Calculated properties

Fe3Ni2 (P-3m1); rSCAN; D(E) averaged from about 0.2 eV below to about 0.2 eV above EF: 0.631 states/eV per atom; spin polarisation of the electronic states near the Fermi level: -56.62 %; maximum site-projected spin moment: 3.093 Bohr magnetons [measured: Fe0.6Ni0.4 (alloy, Fm-3m): ordered moment = 2.44 μB (polycrystal, for Fe, 298 K, disordered, neutron scattering)]
Ge2Hf2Ti (P4/mbm); HSE06; D(E) averaged from about 0.2 eV below to about 0.2 eV above EF: 0.546 states/eV per atom
InSn3 (I-42d); HSE06 (remark: doubtful: the k-mesh, or the interpolation on it, may be too coarse); D(E) averaged from about 0.2 eV below to about 0.2 eV above EF: 0.418 states/eV per atom
NbSiV2 (Ama2); MS1; D(E) averaged from about 0.2 eV below to about 0.2 eV above EF: 1.209 states/eV per atom
Ir2Si2Zr (I4/mmm); PBEsol; D(E) averaged from about 0.2 eV below to about 0.2 eV above EF: 0.346 states/eV per atom; Hill shear modulus: 111.3 GPa; isotropic Young's modulus in the Voigt–Reuss–Hill (VRH) scheme: 287.2 GPa; elastic stiffness c11: 376.4 GPa; elastic stiffness c12: 165.2 GPa; elastic stiffness c13: 141.7 GPa
Ga3La2Ni4Zn (P-4m2); PBEsol; D(E) averaged from about 0.2 eV below to about 0.2 eV above EF: 0.790 states/eV per atom
Ti4Ni2Si3Ge (Amm2); HSEsol; D(E) averaged from about 0.2 eV below to about 0.2 eV above EF: 0.364 states/eV per atom
CrNi3Ti4 (P4/mmm); MVS; D(E) averaged from about 0.2 eV below to about 0.2 eV above EF: 1.171 states/eV per atom
Cr3Fe (Cmcm), -2.4% biaxial strain in the (001) plane; MVS (remark: doubtful: the cells may be in different spin or electronic states, so their differences needn't come from the stated change); D(E) averaged from about 0.2 eV below to about 0.2 eV above EF: 0.861 states/eV per atom
Fe3NiO6 (Cmmm); PBEsol (remark: not the ground state; doubtful: the cells may be in different spin or electronic states, so their differences needn't come from the stated change); D(E) averaged from about 0.2 eV below to about 0.2 eV above EF: 0.984 states/eV per atom; spin polarisation of the electronic states near the Fermi level: -55.96 %; maximum site-projected spin moment: 2.035 Bohr magnetons
Ge2Ir2Y (P4/nmm); PBEsol; D(E) averaged from about 0.2 eV below to about 0.2 eV above EF: 0.446 states/eV per atom; Hill shear modulus: 52.74 GPa; isotropic Young's modulus in the Voigt–Reuss–Hill (VRH) scheme: 143.9 GPa; elastic stiffness c11: 236.1 GPa; elastic stiffness c12: 141.7 GPa; elastic stiffness c13: 144.4 GPa
UMn2Ge2 (I4/mmm); LDA (remark: doubtful: the average over energy may be far from the value at the Fermi level itself, and can even change the other way); D(E) averaged from about 0.2 eV below to about 0.2 eV above EF: 1.875 states/eV per atom